First-principles data

MACE-MPA-0 (machine-learned potential) run on fcc Ti, tantalum on a lattice site, 1/27 substitution finished: substitution energy = 0.2 eV
HSE06 run on MgLa2FeSe5S [P1] finished: net moment = 0.1 μB/atom
HSE06 run on (010) NdH2O2Cl surface [P21/m, #11], 3.8 Å thick finished: electron affinity = 1.8 eV
PET-OMat-S (machine-learned potential) run on ordered In0.375Ga0.375Al0.25P0.25As0.75 [C2, #5] finished: energy of formation = -0.3 eV/atom
HISS run on (11-20) CsFeGaF6 surface [P312, #149], 5.4 Å thick finished: calculated band gap = 5.0 eV
r²SCAN run on (010) ordered Cs0.4Li0.6At surface [C2/m, #12], 7.2 Å thick finished: ionization energy = 5.3 eV
rev-vdW-DF2 run on (110) ZrW2MoN2 surface [P4mm, #99], 4.3 Å thick (remark: doubtful: it includes the strain energy of another functional's geometry) finished: surface energy = 2.0 J/m2
HSE06 run on YCuS2 [Pnma], (100) surface, 6.6 Å film finished: ionization energy = 6.1 eV
r²SCAN run on (110) Mg4ScZn5 surface [P4/mmm, #123], 4.6 Å thick (remark: doubtful: the cells may differ in a second way, such as a distortion that only some of them made, so their differences needn't come from the stated change) finished: surface energy = 0.9 J/m2
MS-B86bl run on SrMoO4 [P21/c, #14], tantalum substituting for molybdenum, 1/4 substitution (remark: doubtful: it includes the strain energy of another functional's geometry) finished: substitution energy = 0.2 eV
HSE06 run on In3GaAl2Sb6 [Pmm2, #25] finished: calculated widest gap near the Fermi level = 0.867 eV, calculated gap between filled and empty levels = 0.867 eV
r2SCAN+rVV10 run on (10-10) MnGe surface [P6/mmm, #191], 11.6 Å thick finished: work function = 4.5 eV
PBEsol run on Lu2Ge2O7 [C2/m] finished: mean electronic relative permittivity = 3.588, long-wavelength refractive index (mean over directions) = 1.894
SevenNet-l3i5+D3(BJ) (machine-learned potential) run on Cu3VS4 [I-42m, #121], titanium substituting for vanadium, 1/4 substitution finished: substitution energy = -1.3 eV
PBEsol run on MAX-phase Ta2GaC, silver substituting for tantalum, 1/16 substitution finished: density of states within about 0.4 eV of the Fermi level = 0.350 states/eV per atom
HSE06 run on WO3 [P-421m, #113], palladium substituting for tungsten, 1/8 substitution (remark: doubtful: the cell isn't fully relaxed) finished: calculated widest gap near the Fermi level = 1.499 eV, calculated gap between filled and empty levels = 1.499 eV, net spin moment of the cell = 2 μB, largest spin moment on one atom = 0.826 μB; vs experiment: undoped WO3 (P21/c): band gap 2.7 eV (indirect)
HSE06 run on (11-20) VMoC surface [P3m1, #156], 5.9 Å thick finished: density of states within about 0.2 eV of the Fermi level = 0.449 states/eV per atom
HSE06 run on Pt2PdGe [Fmmm, #69], copper substituting for platinum (13-fold site), 1/16 substitution finished: density of states within about 0.4 eV of the Fermi level = 0.207 states/eV per atom
r2SCAN+SOC run on TaW2Mo [Fm-3m, #225] finished: volume = 16 Å³/atom
r²SCAN run on Na2LaTlI6 [R3, #146], neutral lanthanum antisite on the sodium site (site 2 of 2), relative to the pure elements, supercell of 30 atoms finished: defect formation energy = 1.0 eV
EAM (force field) run on Fe2Co5PtNi4 [P-1] finished: bulk modulus = 175 GPa
r2SCAN+SOC run on (100) Ti2Pd2In surface [P4/mbm, #127], 14.7 Å thick finished: work function = 3.9 eV
PET-OMat-S (machine-learned potential) run on TaNb5As3P3 [Imm2], neutral P vacancy (site 1 of 3), 48-atom cell, from the pure elements finished: defect formation energy = 4.1 eV
r²SCAN run on Nb2Ir6Al3Si [I4mm] finished: density of states within about 0.4 eV of the Fermi level = 0.227 states/eV per atom